First-principles data

formula & space group & system & functional & calculated bandgap [eV] \\
\hline
K$_2$CdSnBi$_2$ & No. 156 & - & optB86b-vdW & 0.00 \\
CuAgCoBr$_4$ & No. 82 & - & r2SCANh & 2.39 \\
GeSi$_3$ & No. 115 & sheared by +4.5% between the [100] and [001] axes & SCAN & 0.30 \\
NaCuMgSnSe4 & I-4 & - & HISS & 2.12 \\